crystal & space group & functional & remark & magnetization M [μ_B/atom] \\
\hline
Cu2CdSiSe2S2 & C2 & r2SCAN meta-GGA & - & 0.00 \\
In$_{2}$TlCsO$_{4}$ & I$\bar{4}$, #82 & r2SCAN+rVV10 & - & 0.00 \\
delafossite CrAgO$_{2}$ & - & r2SCAN meta-GGA & - & 0.00 \\
Sn$_{3}$NaP$_{3}$ & Pmc2$_{1}$, #26 & r2SCAN meta-GGA & - & 0.00 \\
TcSrO$_{3}$ & P6$_{3}$/mmc, #194 & r2SCAN meta-GGA & the magnetic order is undecided & 0.00 \\
Ni$_{18}$Sc$_{6}$Ge$_{11}$ & Immm, #71 & r2SCAN meta-GGA & - & 0.00 \\
CuPd2O3 & Cccm & r2SCAN+U & - & 0.00 \\
Au$_{2}$Ba & P6/mmm, #191 & r2SCAN meta-GGA & - & 0.00 \\
GaIrFeTi & F$\bar{4}$3m, #216 & r2SCAN meta-GGA & - & 0.00 \\
Cu5Si & P-62m & r2SCAN meta-GGA & - & 0.00 \\
Ba(O2)3 & C2/c & r2SCAN meta-GGA & - & 0.57 \\
Na3CaNb4O12 & Pm & r2SCAN+rVV10 & - & 0.00 \\